Simulation summary

Q: What does r2SCAN meta-GGA give for a defect pair of aluminum-site carbon and aluminum-site gallium in α-Al<sub>2</sub>O<sub>3</sub> (charge +2, C1 symmetry, local vibrational mode: the 3rd highest of 3, mostly of atoms other than the defect's C) (remark: its lab check passed, but had no case like this; a nearby empty level may soften the modes too much)?
A: The harmonic vibrational wavenumber is 1048 1/cm.

Task: estimate the GGA-PBEsol result for the band of the symmetric Ir-C stretch of CH bonded to two C and Ir (mixed with the skeletal bend at CH bonded to two C and Ir; one mode per cell) at the reacting site after the step O-H* + Ir(EtCp)(cod) → O-Ir(cod)* + EtCpH (cod = 1,5-cyclooctadiene) on α-cristobalite SiO2(101) with 4.9 single silanols per nm² (1.6 nm² cell) (remark: such values missed their lab check in r2SCAN+rVV10; another conformer than in r2SCAN+rVV10; the product may have lower forms).
Answer: ω<sub>harm</sub> 553 1/cm

Task: estimate the HISS result for V_O–N complex near the a-ZrO<sub>2</sub>/a-SiO<sub>2</sub> interface (1.2 Å into the a-ZrO<sub>2</sub> from interface 1) (remark: one site in one model; the defect moves or rebonds away from this site; includes a wider rearrangement of the stack; not checked against measurements).
Answer: binding energy of N relative to a free N atom (positive if bound), charge state +1 before and after binding 3.92 eV

Task: estimate the r2SCAN+rVV10 result for a heterobilayer of HfSSe atop ZrS<sub>2</sub> obtained from AbC CbA stacking by shifting the upper layer 5/12 of the cell's long diagonal, Se-Hf-S from the bottom (lateral sites named A, B, C from below, anions in upper case, cations in lower case, layers strained to a common in-plane lattice, AbC AcB at 1/3) (remark: not checked against measurements).
Answer: ΔE vs. AbC AcB stacking 7.54 meV per unit cell, vertical separation between the closest atomic planes of neighboring layers 3.176 Å and electrostatic potential jump from the vacuum below to the vacuum above 102.3 mV